First-principles data

formula	case	functional	remark	core-level In 3d binding-energy shift (relative to its element's mean in the defect-free film) [eV]
a-InGaZnO₄ cooled at a rate of 3 × 10¹² K/s	In atom (with a share of the trapped electrons; neighbours O at 2.09, 2.09 and 2.15 Å; nearest metal Ga at 2.62 Å; 3.93 Å from the defect) at interstitial H (charge -1; as a hydroxyl; nearest metals Ga at 2.2 Å, In at 2.5 Å, Zn at 2.6 Å, Ga at 2.7 Å and Ga at 2.8 Å)	r2SCAN ΔSCF	not checked against measurements; a learned potential made the glass; it may ionize in a larger cell; metals trap two of the electrons, and in HSE06 such forms are almost never as stable as charge +1; includes a lasting rearrangement of the glass; without the cell's charged background, about 0.2 eV higher per unit of positive charge	-0.69